Q: What does PBEsol ΔSCF on r2SCAN geometries give for gold incorporated on the silicon sublattice in quartz (SiO2) (P3221) (charge -3, atom: O with 1 Si at 1.60 Å and 1 Au at 2.04 Å, 2.0 Å from the defect) (remark: such values missed their lab check)?
A: The EB(O 1s) − EB(O 1s, perfect crystal) is -4.84 eV.

Task: estimate the rev-vdW-DF2 on r2SCAN+rVV10 geometries result for one CH4 molecule on free-standing graphene with a six-atom hole (one ring) whose 6 rim atoms are replaced by O (remark: r2SCAN+rVV10 missed its lab check on the few such cases measured).
Answer: Ead at the equilibrium physisorption distance (negative means bound) -0.144 eV

Q: What does r2SCAN+rVV10//rev-vdW-DF2 give for SiClI2* dissociation to SiClI* + I* over Si-terminated TiSi(210) (lattice constants b < c < a) (remark: not checked against measurements)?
A: The energy of reaction with all species adsorbed separately is -0.09 eV.

Task: estimate the r2SCAN+rVV10 result for a shorted capacitor of wurtzite Al0.75Sc0.25N (0001) between W(110) electrodes (8 cation planes thick, ordered alloy with zigzag chains of the rarer cation, bcc W strained to fit the film, abrupt single-domain model) (remark: not checked against measurements; the electrode is strained by up to 6.7%).
Answer: out-of-plane zero-field polarization of the structure at the film center, relative to the layered hexagonal phase 120.7 μC/cm2, D at the film center 123.1 μC/cm2 and out-of-plane strain at the film center relative to bulk with the same in-plane lattice parameters 0.3 %

Q: What does DFT-r2SCAN give for an O atom (bonded to 4 In; 3.18 Å from the defect) at interstitial H (charge +1; as a hydroxyl; nearest metals In at 2.4 Å, In at 2.6 Å, Ga at 2.6 Å, Ga at 2.6 Å and Zn at 2.7 Å) in a-InGaZnO (In:Ga:Zn = 3:2:1) (remark: such values missed their lab check; a learned potential made the glass; the sign means little, as η is near 1)?
A: The ¹⁷O C_Q is -2.11 MHz and the asymmetry parameter η of the electric field gradient tensor is 0.92.

Q: What does BEEF-vdW on rescaled rev-vdW-DF2 geometries give for Ni/Si-terminated NiSi(111) with one Si atom 0.3 Å below the surface replaced by F (axes b < a < c, F relaxes off the site) (remark: the same calculation in rev-vdW-DF2 missed its lab check on pure metals; metastable, as the impurity lies lower away from the site)?
A: The reaction energy for substituting F for Si, consuming HF(g) and yielding ½ H2(g) and Si(s) is 0.71 eV and the E_segr from a like site at 4.9 Å depth to this site (negative if exothermic) is -1.89 eV.

Task: estimate the RPBE result for Cl on the Co site at the Σ11 (113)[1-10] symmetric tilt grain boundary of fluorite-structured CoSi2 (1.07 solute atoms per nm²) (remark: not checked against measurements).
Answer: segregation energy relative to the equivalent site in bulk CoSi2 (negative if bound), most stable site -0.79 eV

Q: What does DFT-HSE06 give for a nitrogen–vacancy defect pair (N_O–V_Zn) in zincite (ZnO) (charge -2, spin 1/2, about Cs symmetry, nucleus: O with 4 Zn at 1.95 to 2.03 Å, 3.06 Å from the atom with the most spin, mean of 2 alike)?
A: The ¹⁷O A-tensor eigenvalue of smallest magnitude is -9.14 MHz, the principal component of A(¹⁷O) with the second-largest magnitude is -9.24 MHz, the oxygen-17 hyperfine interaction tensor eigenvalue farthest from zero is -18.8 MHz and the core contribution to the ¹⁷O Fermi contact term is 2.31 MHz.